DFT results

## GaSiCN in Pmc2<sub>1</sub>
r²SCAN results
volume per atom: 10.7 Å^3/atom

## AgBi<sub>3</sub> in Imm2
r²SCAN+rVV10 results
volume per atom: 28.8 Å^3/atom

## Ca4Rh3Cu3Ga2 in R-3m
r²SCAN results
volume per atom: 17.8 Å^3/atom

## KZr<sub>6</sub>Te<sub>2</sub> in I4/mmm
r²SCAN+rVV10 results
volume per atom: 25.1 Å^3/atom

## CsTiTa<sub>2</sub>S<sub>6</sub> in P-62m
r²SCAN results
volume per atom: 26.3 Å^3/atom

## Na<sub>7</sub>Be<sub>8</sub>MnSiO<sub>4</sub>(AsO<sub>4</sub>)<sub>7</sub> in C2
r²SCAN results
volume per atom: 11.8 Å^3/atom

## CuCd<sub>26</sub>Se<sub>26</sub>Br in F-43m
r²SCAN results
volume per atom: 28.6 Å^3/atom

## Zr<sub>5</sub>Si<sub>2</sub>B<sub>4</sub>N<sub>2</sub> in P-3m1, without spin polarization
r²SCAN results
volume per atom: 12.4 Å^3/atom

## InGa<sub>2</sub>O<sub>3</sub>N in Cc
HSE results
volume per atom: 11.9 Å^3/atom

## NaW<sub>3</sub>C<sub>2</sub>N<sub>2</sub> in P6<sub>3</sub>/mmc
r²SCAN results
volume per atom: 10.7 Å^3/atom

## Eu<sub>3</sub>FeO<sub>6</sub> in Cmc2<sub>1</sub>
r²SCAN+U results
volume per atom: 14.1 Å^3/atom

## YAl<sub>3</sub>C<sub>3</sub> in P6<sub>3</sub>/mmc
r²SCAN+rVV10 results
volume per atom: 12.5 Å^3/atom

## MnNi5Ge3 in P63/mcm
r²SCAN results
volume per atom: 12.0 Å^3/atom

## BiS2 in C2/m
r²SCAN+rVV10 results
volume per atom: 24.0 Å^3/atom

## V<sub>3</sub>Pt<sub>4</sub> in Amm2
r²SCAN results
volume per atom: 14.5 Å^3/atom

## La<sub>12</sub>Mo<sub>11</sub>O<sub>36</sub> in P-1
r²SCAN+U results
volume per atom: 13.6 Å^3/atom